r²SCAN+rVV10 run on C7H10BrNO4S in P-1 finished: C 2p PDOS per atom integrated over occupied states = 2.8, VBM-referenced center of mass of the occupied C 2p partial DOS = -4.41 eV, H 1s PDOS per atom integrated over occupied states = 0.6, VBM-referenced center of mass of the occupied H 1s partial DOS = -5.92 eV, O 2p PDOS per atom integrated over occupied states = 4.9, VBM-referenced center of mass of the occupied O 2p partial DOS = -3.80 eV
r2SCAN meta-GGA run on Ni5CuGe3 in P63/mcm finished: shortest Ni–Ge distance = 2.31 angstrom, shortest Ni–Cu distance = 2.50 angstrom, dNN(Ni–Ni) = 2.52 angstrom
r2SCAN meta-GGA run on Zr4RhPt in I422 finished: density of states at the Fermi level = 1.26 per eV per atom
r2SCAN meta-GGA run on MgV2Co3Sb3 in Cc finished: calculated band gap = 0.82 eV
r2SCAN meta-GGA run on Mg2PtAl6 in P-3m1 finished: mean Bader basin volume V_Bader of Mg = 6.9 Å3, mean Bader basin volume V_Bader of Pt = 41.5 Å3, mean Bader basin volume V_Bader of Al = 17.4 Å3
r2SCAN meta-GGA run on PtCuZn in Imm2 finished: shear modulus μ = 49.6 GPa, E-modulus = 136 GPa, Poisson ratio (ν) = 0.37, calculated density = 13.3 g/cm^3, bulk modulus (K) = 177 GPa, universal anisotropic index = 1.7
r2SCAN meta-GGA run on Sc4NS in C2/m finished: magnetic moment per atom = 0.00 μB/atom
r2SCAN meta-GGA run on Pd12Cu3Sn in P4/mmm finished: Im ε_inter at ħω = 0.5 eV = 112, Im ε_inter at ħω = 0.75 eV = 62, Im ε_inter at ħω = 1 eV = 41, Im ε_inter at ħω = 1.25 eV = 30, Im ε_inter at ħω = 1.5 eV = 25, Im ε_inter at ħω = 2 eV = 17
r²SCAN+rVV10 run on SnGeS4 in C2/m finished: ∂Eg/∂p = 7.0 meV/GPa, calculated change in band gap per unit volumetric strain = -0.19 eV, calculated slope of the minimum direct gap vs. ln(V/V0) = 2.94 eV, bulk modulus (K) = 26.4 GPa
r2SCAN meta-GGA run on AlNbO4 in Pbcn finished: elastic stiffness C44 = 117 GPa, elastic stiffness C55 = 207 GPa, elastic stiffness C66 = 78.8 GPa
r²SCAN shifted to the HSE06 gap run on LiCaAs in Pnma finished: calculated absorption edge offset above Eg = 0.53 eV, energy at which direct absorption first reaches 10 per micrometre = 2.86 eV, coefficient of direct absorption for 589 nm light = 0.22 per μm, ideal solar cell efficiency for a 0.5 μm thick absorber with direct absorption only = 13.5 %
r²SCAN+rVV10 run on KCaGeCl5 in C2/c finished: heat of formation = -1.95 eV atom⁻¹